Computed values

oxygen vacancy near the a-La2O3/a-SiO2 interface (0.1 Å from interface 2 in a-SiO2, coordinated by 2 La and 1 Si) was studied in TASK (remark: one site in one model; a metastable level in HSE06; not converged with the cell's size; the same calculation in HSE06 missed its lab check), where its trap energy E_T − E_V for the +1/0 transition, with respect to the a-La2O3 valence band equals 2.29 eV.

Within r2SCAN+rVV10, the reaction H2O → OH* + H* (dissociative adsorption) on clean TiN(100) (1.16 nm² supercell) (remark: not checked against measurements) is found to have a product energy referenced to the separated reactants, at the energetically preferred site found of -1.14 eV.

A Zn atom (bonded to 5 O; 3.68 Å from the defect) at an O vacancy holding one H (charge -1; as H on metal; the missing O was bonded to 3 Ga and 1 Zn; nearest metals Ga at 1.5 Å, Ga at 1.8 Å, Zn at 2.2 Å, Ga at 2.4 Å and Zn at 3.4 Å) in amorphous indium gallium zinc oxide with an atomic ratio of In:Ga:Zn = 1:4:1 was studied in LAK on r2SCAN geometries (remark: such values missed their lab check; a learned potential made the glass; it may ionize in a larger cell; metals trap two of the electrons, and in HSE06 such forms are almost never as stable as charge +1), where its ⁶⁷Zn quadrupolar coupling constant C_Q equals 18.9 MHz.

Within r2SCAN, the bound P–vacancy pair, with the vacancy on the Si site, in RhSi (Pnma, #62) (P coordinated by 6 Rh and 2 Si) is found to have a d_min(P-Rh) of 2.36 Å, a d_min(P-Si) of 2.69 Å and a distance from P to the nearest ideal Si lattice site (vacant) of 0.02 Å.

Within RPBE//r2SCAN+rVV10, the ligand transfer F* + Sn(acac)2 → acac* + SnF(acac), which hands acac to a top Sn atom (originally bonded to 5 O and 1 F) on fluorinated (110)-oriented rutile SnO2 with a surface fluorine concentration of 9.3 atoms nm⁻² (1.29 nm² supercell) (remark: not checked against measurements; a structure isn't fully relaxed; its electronic state is in doubt; sensitive to the slab's thickness) is found to have an adsorption energy of the reactant in the initial state, negative when bound of -2.43 eV.

Within HSE06 ΔSCF on r2SCAN geometries, interstitial Pt (Pt_{i}) in 4H-SiC (P63mc, #186) (4H polytype, charge -2, atom: Si with 2 C at 1.83 to 1.87 Å, 1 Pt at 2.15 Å and 3 Si at 2.42 to 2.59 Å, 2.1 Å from the defect) (remark: such values missed their lab check; the frozen core may make Si's shifts 10 to 20% too large) is found to have a ΔE_B(Si 2p) relative to the same site in the perfect lattice of -2.38 eV and a ΔE_B(Si 2p) relative to the perfect-crystal Si site average of -2.40 eV.

Within r2SCAN ΔSCF on r2SCAN+rVV10 geometries, a surface O atom (bonded to 2 Ga, and to Si of the adsorbate; level with the adsorbate-free surface's top heavy atom) beside reacted SiH2I2 (split into SiH2 (on O) and 2 × I (on Ga)) on bare β-Ga2O3(010) (coverage 0.73 per nm²) (remark: its lab check passed, but had no case like this; the surface is metastable, as it has a lower form; other products may be lower) is found to have an O 1s core-level binding energy (CLBE, from the surface's pre-adsorption vacuum level, aligned to one measured peak) of 537.87 eV, a ΔE_B(O 1s) relative to the substrate line of 1.53 eV, an initial-state contribution to the substrate-referenced oxygen 1s binding-energy shift of 1.34 eV and an O 1s core-level shift from the substrate line (final-state part only) of 0.19 eV.

Within HSE06 on r2SCAN+rVV10 geometries, polar orthorhombic (Pca21) HfO2 with Ba on 3.12% of the cation sites and Nb on 6.25% of the cation sites (stress-free, one quasi-random Hf29Nb2BaO64 cell, uniform polarization reversal with the polar and spacer layers swapping roles) (remark: another path to the same state is lower) is found to have a computed electronic band gap (at the transition state) of 4.79 eV.

An O atom (bonded to 2 In and 1 Zn; 3.68 Å from the defect) at an O vacancy holding one H (charge +1; as H on metal; the missing O was bonded to 3 In and 1 Zn; nearest metals Zn at 2.0 Å, In at 2.3 Å, In at 2.4 Å, In at 2.8 Å and In at 2.8 Å) in amorphous indium gallium zinc oxide with an atomic ratio of In:Ga:Zn = 5:1:6 was studied in r2SCAN (remark: not checked against measurements; a learned potential made the glass; without the cell's charged background, about 0.2 eV higher per unit of positive charge; with the core hole its sign may differ), where its ΔE_B(O 1s, initial state) with respect to the pristine-film O average equals -0.32 eV and its O 1s binding energy shift in the initial-state approximation, relative to the same atom without the defect equals 0.09 eV.

Within rev-vdW-DF2, the band of the antisymmetric Mo-Cl stretch of Cl bonded to Hf and Mo (one mode per cell) at the reacting site after the step O-H* + MoOCl4 → O-MoOCl3* + HCl on hydroxylated m-HfO2(-111) with 2.3 terminal and 2.3 bridging OH groups per nm² (1.3 nm² surface cell) (remark: other bonds also changed, which the equation doesn't show; the product may have lower forms) is found to have an average length of the stretching bonds of 2.359 Å.

Within rev-vdW-DF2//r2SCAN+rVV10, the reaction C2H5* + H* → C2H6(g) (recombinative desorption) at two neighbouring top atoms (N-C2H5 and N-H) on otherwise H-covered InN(000-1) (H on three top atoms in four, 1.30 nm² cell) (remark: not checked against measurements; its electronic state is in doubt) is found to have a pre-desorption reaction energy (to adsorbed products) of 3.64 eV and an E_des (product) of 0.21 eV.

the second transition state in the aqueous oxidation of the Si-H bond of Si(OSiH3)2(SiH3)-H (a cluster model of silicon's native oxide) by H2O2 with HF (3 further explicit waters, etchant at 1 mol/L, its parts already together, multistep oxidation; at this point: H-O forms, Si-H breaks, O-O breaks and H transfer) was studied in ωB97M-V/SMD//B3LYP-D4, where its Wiberg bond order (WBO) of the silicon–hydrogen bond to the leaving group equals 0.55, its intrinsic atomic orbital (IAO) charge on the Si center equals 1.29 e and its leaving H atom charge (IAO) equals -0.18 e.